Simulation summary

[scalar-relativistic r²SCAN] single gas-phase pair of neutral S and Bi atoms, lowest state identified, negative values mean the bismuth end is negative: dipole moment with the atoms 0.3 Å apart = 0.92 D, dipole moment with the atoms 0.35 Å apart = 1.82 D, dipole moment with the atoms 0.4 Å apart = 2.40 D, dipole moment with the atoms 0.45 Å apart = 3.90 D, dipole moment with the atoms 0.5 Å apart = 0.53 D, dipole moment with the atoms 0.6 Å apart = -2.72 D
[r²SCAN+rVV10] polar o-phase (Pca21) ZrO2 (011) film with 8 layers of metal ions and vacuum on both sides, polar c axis, 1 O replaced by 2 Cl apiece on each surface per 38 Å² cell, faces labeled by the as-cut polarization (remark: not checked against measurements; the film left that phase as it relaxed, and what it became depends on the search): excess stress per surface in the direction of the 5.27 Å cell edge (positive values tensile) = 1.14 N/m, excess stress per surface transverse to the 5.27 Å cell edge (positive values tensile) = 1.40 N/m, absolute off-diagonal in-plane component of the excess stress tensor per face, with one axis along the 5.27 Å cell edge = 0.19 N/m
[DFT (LDA)] rutile TiO2 with 2 Ga for Ti and 1 O vacancy in 8 formula units, lowest arrangement found, (110) film at +2% biaxial strain, space group P1, the ideal rutile cell's axes a ≤ b, single domain at 0 K and fixed strain (remark: the same calculation in r2SCAN+rVV10 missed its lab check; for one orientation of the dopants; the cell is polar, so this may be a frozen ferroelectric's response; undoped rutile TiO2 comes out much too soft): average static permittivity ⟨εs⟩ = 57.1, static εr perpendicular to the film surface = 51.0, static relative permittivity along the a axis = 44.5, εb(0) = 57.3, static dielectric constant along c = 69.6
[rev-vdW-DF2] dissociation of adsorbed acac into adsorbed CH3C(O)CHC(CH2)O and H on Mo(321), acac: acetylacetonate (remark: this method missed its lab check): ETS − EIS, with the adsorbed reactant as initial state = 0.38 eV
[hybrid DFT (HSE06)] θ-Al2O3 in C2/m, point defect Vac_Al, charge +1, spin 1, on the Al site with 4 O at a mean 1.77 Å, about C1 symmetry, nucleus: O with 1 O at 1.32 Å and 1 Al at 1.90 Å, 5.46 Å from the atom with the most spin (remark: the state is in doubt): ¹⁷O A-tensor eigenvalue of smallest magnitude = 12.9 MHz, oxygen-17 hyperfine interaction tensor eigenvalue with the middle absolute value = 14.6 MHz, ¹⁷O A-tensor eigenvalue of largest magnitude = -82.6 MHz, core correction A1c to the ¹⁷O Fermi-contact hyperfine coupling = 25.9 MHz
[RPBE ΔSCF on r²SCAN+rVV10 geometries] clean Ru(0001), C atom (in CH3; bonded to 3 H, and to 3 Ru of the surface) of reacted Pt(MeCp)Me3 (split into C2H6Pt (on Ru), C6H7 (on Ru) and CH3 (on Ru)), surface coverage 0.99 nm⁻² (remark: its lab check passed, but had no case like this; other products may be lower): C 1s binding energy (referenced to the Fermi level, calibrated to one measured line) = 284.27 eV
[ωB97M(2) with measured sublimation enthalpies and rev-vdW-DF2's formation energy of the solid] deposition reaction Co(CO)4 + SiH2Cl2 → CoSi + 4 CO + 2 HCl (solid CoSi, all other species gaseous) (remark: the same calculation in ωB97M-V missed its lab check): change in enthalpy on reaction, ΔH, at 298 K = 3.14 eV
[LAK on r²SCAN geometries] a-InGaZnO4 cooled at a rate of 270 × 10¹² K/s, Zn atom (bonded to 4 O at 1.86 to 2.34 Å), pristine, quenched model 8 (remark: such values missed their lab check; a learned potential made the glass): electric quadrupole interaction constant C_Q(⁶⁷Zn) = 43.9 MHz
[rev-vdW-DF2 on r²SCAN+rVV10 geometries] amorphous Si42C10O64 cell representing H-free SiOC with 9 at.% C, reaction Si-C + NH3 → Si-NH2 + H-C of one molecule with one Si-C bond, one site selected for low TS energy, d(Si–C) = 1.94 Å, attacked Si with 3 O and 1 C neighbors, leaving C with 4 Si, ∠Si–C–Si = 106°, 110°, 114° from the attacked bond (remark: not checked against measurements; the glass is a bond-switching model): E(pre-reaction complex) − E(empty glass) − E(free molecule) = -0.67 eV
[r²SCAN+rVV10] methylated amorphous SiO2 (a model of SiOCH), with 2.8 Si-CH3 and 1.4 OH per nm², reaction O-H* + Ru(EtCp)2 → O-Ru(EtCp)* + EtCpH (Ru(EtCp)2 = bis(ethylcyclopentadienyl)ruthenium) at a full inhibitor layer of butyltrihydroxysilane (bound by Si(nBu)(OH)3 → SiC4H11O3* + H*; 2.8 per nm²), 1.45 nm² cell (remark: not checked against measurements; one patch of a glass that a learned potential made; the slab may have a lower form): energy of the adsorbed products relative to the separated reactants = 1.62 eV, reaction energy from the separated reactants to the separated products = 2.74 eV
[detailed balance with unit sticking on rev-vdW-DF2] Al/Rh-terminated RhAl(110) with adsorbed AlHF2 (remark: this method missed its lab check on binding energies): desorption rate constant at 200 °C, log10(k/s⁻¹) = -10.3, desorption rate constant at 300 °C, log10(k/s⁻¹) = -5.6, desorption rate constant at 400 °C, log10(k/s⁻¹) = -2.3
[vdW-DF2] Ir(111) with adsorbed SiH2Cl2 and no other surface species or termination layer, coverage 0.98 per nm², reacted: split into SiCl2 (on Ir) and 2 × H (on Ir), 2 Si-H bonds opened (remark: the same calculation in r2SCAN+rVV10 missed its lab check): E_ads for reactive adsorption from the gas phase (negative if exothermic) = -1.56 eV
[DFT (r2SCAN)] amorphous oxide of Ga and Zn in the atomic ratio 1:2, O atom (bonded to 1 Ga and 3 Zn; 3.92 Å from the defect) at interstitial H (charge -1; as H on metal; nearest metals Zn at 1.7 Å, Zn at 1.7 Å, Zn at 2.8 Å, Ga at 2.8 Å and Zn at 3.1 Å) (remark: such values missed their lab check; a learned potential made the glass; usually not the lowest form at this charge; the sign means little, as η is near 1): C_Q(¹⁷O) = -2.41 MHz, electric field gradient asymmetry parameter = 0.95
[PBEsol on r²SCAN+rVV10 geometries] CaZrO3 perovskite, (001) epitaxial film at a biaxial misfit strain of -1%, P21/m phase, pseudocubic axes chosen so that a ≤ b (remark: not checked against measurements): mean Z*aa(Ca) = 2.44 e, ⟨Z*bb⟩ of Ca = 2.34 e, site-averaged BEC of Ca along c = 2.46 e, mean Z*aa(Zr) = 5.88 e, ⟨Z*bb⟩ of Zr = 5.75 e, site-averaged BEC of Zr along c = 5.80 e
[HSE06 at r²SCAN's lattice] β-Si3N4 in P6_3/m, point defect C_i, charge +2, Cs symmetry, local vibrational mode: the 2nd highest of 2, in a phonon gap (remark: its lab check passed, but had no case like this; the structure may be metastable in r2SCAN; may lie within the host's longitudinal optical band): harmonic vibrational frequency = 772 cm-1
[hybrid DFT (HSE06)] MgAl2O4 spinel in Fd-3m, interstitial F, with the pure elements as reservoirs (remark: a lower state may be missing; not checked against measurements): E_form (EF at midgap) = 0.43 eV, preferred defect charge q with the electron chemical potential at mid-gap = -1 e, energy of formation for net charge -1 with the electron chemical potential at the VBM = 4.02 eV